Simulation summary

CoTaV (space group No. 38) was studied in GGA-PBE, where its lattice constant a equals 8.053 Å, its lattice constant b equals 4.930 Å and its lattice constant c equals 8.375 Å. Be5Sc (space group P6/mmm) (-1.5% biaxial strain in the (0001) plane) was studied in r²SCAN, where its lattice constant a equals 4.469 Å, its lattice constant c equals 3.532 Å, its density equals 2.447 g/cm³, its mean distance to the nearest neighbour equals 2.253 Å, its shortest distance from Be to its first shell of neighbours equals 2.187 Å and its longest distance from Be to its first shell of neighbours equals 2.234 Å. Experimentally, unstrained Be5Sc (CaCu5 type, P6/mmm) has a = 4.55, c = 3.5 Å. Experimentally, unstrained Be5Sc (P6/mmm) has a density of 2.381 g/cm³ (X-ray density). ordered Hf₀.₅Zr₀.₅S₀.₅Se₁.₅ (space group No. 156) (-1.5% (0001) biaxial strain) was studied in PBE+D3(BJ), where its lattice constant a equals 3.645 Å, its lattice constant c equals 12.03 Å, its density equals 6.465 g/cm³, its mean distance to the nearest neighbour equals 2.621 Å, its shortest distance from Hf to its first shell of neighbours equals 2.652 Å and its longest distance from Hf to its first shell of neighbours equals 2.652 Å. ordered PbSe₀.₅Te₀.₅ (space group No. 166) was studied in DFT-LDA, where its lattice constant a equals 4.384 Å, its lattice constant c equals 21.43 Å, its density equals 8.670 g/cm³ and its mean distance to the nearest neighbour equals 3.065 Å. Within GGA-PBEsol, beta-germanium(IV) nitride is found to have a lattice constant a of 8.051 Å, a lattice constant c of 3.082 Å, a density of 5.258 g/cm³, a mean distance to the nearest neighbour of 1.836 Å, a shortest distance from N to its first shell of neighbours of 1.834 Å and a longest distance from N to its first shell of neighbours of 1.848 Å. As measured, it has a = 8.032, c = 3.078 Å (β). As measured, Ge3N4 (phase not stated) has a density of 5.25 g/cm³ (300 K). Sn2GeSi (space group P-4m2) was studied in GGA-PBEsol, where its lattice constant a equals 4.280 Å, its lattice constant c equals 6.046 Å, its density equals 5.071 g/cm³ and its mean distance to the nearest neighbour equals 2.612 Å. Cu2SSe (space group P-6m2) (at 12 GPa) was studied in GGA-PBE, where its lattice constant a equals 3.794 Å, its lattice constant c equals 16.20 Å, its density equals 5.875 g/cm³, its mean distance to the nearest neighbour equals 2.230 Å, its shortest distance from Cu to its first shell of neighbours equals 2.190 Å and its longest distance from Cu to its first shell of neighbours equals 2.363 Å. Within GGA-PBE, Pb3ZrTi2O9 (space group Pm) is found to have a lattice constant a of 6.082 Å, a lattice constant b of 3.948 Å, a lattice constant c of 9.117 Å, a density of 7.337 g/cm³, a mean distance to the nearest neighbour of 2.021 Å and a β of the conventional cell of 99.97 °. BaPbSn2O6 (space group I-42m) was studied in GGA-PBE, where its lattice constant a equals 5.846 Å, its lattice constant c equals 8.410 Å, its density equals 7.835 g/cm³, its mean distance to the nearest neighbour equals 2.223 Å, its shortest distance from O to its first shell of neighbours equals 2.094 Å and its longest distance from O to its first shell of neighbours equals 2.102 Å. Within PBE+D3(BJ), NbTe₄W (space group No. 31) (+2.4% (100) biaxial strain) is found to have a lattice constant a of 3.457 Å, a lattice constant b of 6.620 Å, a lattice constant c of 13.48 Å, a density of 8.472 g/cm³, a mean distance to the nearest neighbour of 2.769 Å and a shortest distance from Nb to its first shell of neighbours of 2.761 Å. Within GGA-PBEsol, NaNbO₃ (sodium niobium oxide) (space group No. 38) is found to have a lattice constant a of 3.912 Å, a lattice constant b of 5.594 Å, a lattice constant c of 5.644 Å, a density of 4.407 g/cm³ and a mean distance to the nearest neighbour of 2.016 Å. Measurements on NaNbO3 (natroniobite) find a density of 4.4 g/cm³ (natural mineral, specific gravity). Within GGA-PBE, ordered Hf₀.₄Ti₀.₆N (space group No. 166) (uniaxially strained by -1% along [0001]) is found to have a lattice constant a of 3.108 Å, a lattice constant c of 37.35 Å, a density of 9.096 g/cm³, a mean distance to the nearest neighbour of 2.175 Å, a shortest distance from Ti to its first shell of neighbours of 2.146 Å and a longest distance from Ti to its first shell of neighbours of 2.171 Å. WMo3S8 (space group Imm2) (-1% biaxial strain in the (010) plane) was studied in PBE+D3(BJ), where its lattice constant a equals 3.118 Å, its lattice constant b equals 24.24 Å, its lattice constant c equals 5.401 Å, its density equals 5.924 g/cm³, its mean distance to the nearest neighbour equals 2.394 Å and its shortest distance from Mo to its first shell of neighbours equals 2.393 Å. ordered In₀.₅Ga₀.₅P₀.₅Sb₀.₅ (space group No. 160) (-1.5% (0001) biaxial strain) was studied in GGA-PBEsol, where its lattice constant a equals 4.165 Å, its lattice constant c equals 42.21 Å, its density equals 5.299 g/cm³, its mean distance to the nearest neighbour equals 2.505 Å, its shortest distance from P to its first shell of neighbours equals 2.357 Å and its longest distance from P to its first shell of neighbours equals 2.552 Å. Within PBE+U, BiCrNi2O6 (space group Ama2) is found to have a lattice constant a of 5.499 Å, a lattice constant b of 12.13 Å and a lattice constant c of 7.890 Å. Within GGA-PBEsol, ordered Hf₀.₂₅Zr₀.₅Ti₀.₂₅Se₂ (space group No. 160) (under 4 GPa pressure) is found to have a lattice constant a of 4.854 Å, a lattice constant c of 34.75 Å, a density of 7.310 g/cm³ and a mean distance to the nearest neighbour of 2.609 Å. Li2PbMgP2O8 (space group P-3) was studied in GGA-PBE, where its lattice constant a equals 5.058 Å, its lattice constant c equals 7.064 Å, its density equals 4.619 g/cm³, its mean distance to the nearest neighbour equals 1.745 Å, its shortest distance from Mg to its first shell of neighbours equals 2.121 Å and its longest distance from Mg to its first shell of neighbours equals 2.121 Å. La₂MgNi₉ (space group No. 160) was studied in GGA-PBE, where its lattice constant a equals 4.999 Å and its lattice constant c equals 24.19 Å. AlBN₂ (space group No. 38) was studied in rVV10, where its lattice constant a equals 6.569 Å, its lattice constant b equals 2.789 Å, its lattice constant c equals 15.01 Å, its density equals 2.383 g/cm³ and its mean distance to the nearest neighbour equals 1.564 Å. ordered Hf₀.₅Ti₀.₅O₂ (space group No. 113) was studied in GGA-PBEsol, where its lattice constant a equals 4.703 Å, its lattice constant c equals 6.149 Å, its density equals 7.088 g/cm³ and its mean distance to the nearest neighbour equals 1.969 Å. Experimentally, Hf0.5Ti0.5O2 (Pbcn) has a density of 7.21 g/cm³. Within PBE+D3(BJ), ordered MoSe₁.₅Te₀.₅ (space group No. 156) (-2.25% (0001) biaxial strain) is found to have a lattice constant a of 3.256 Å, a lattice constant c of 13.09 Å, a density of 7.686 g/cm³, a mean distance to the nearest neighbour of 2.549 Å, a shortest distance from Mo to its first shell of neighbours of 2.513 Å and a longest distance from Mo to its first shell of neighbours of 2.696 Å. ZrTi5N6 (space group C2/m) was studied in GGA-PBE, where its lattice constant a equals 5.288 Å, its lattice constant b equals 9.161 Å, its lattice constant c equals 5.287 Å, its density equals 5.704 g/cm³, its mean distance to the nearest neighbour equals 2.113 Å and its β of the conventional cell equals 109.5 °. Within r²SCAN, AuSi2N3 (space group Cmc21) is found to have a lattice constant a of 9.546 Å, a lattice constant b of 5.579 Å, a lattice constant c of 5.007 Å, a density of 7.352 g/cm³, a mean distance to the nearest neighbour of 1.812 Å and a shortest distance from Si to its first shell of neighbours of 1.745 Å. SrSnO₃ (strontium stannate) (space group No. 148) was studied in GGA-PBEsol, where its lattice constant a equals 5.613 Å, its lattice constant c equals 16.09 Å, its density equals 5.771 g/cm³, its mean distance to the nearest neighbour equals 2.142 Å, its shortest distance from Sn to its first shell of neighbours equals 2.075 Å and its longest distance from Sn to its first shell of neighbours equals 2.128 Å. As measured, SrSnO3 (orthorhombic, Pnma) has a density of 6.56 g/cm³ (powder, X-ray density).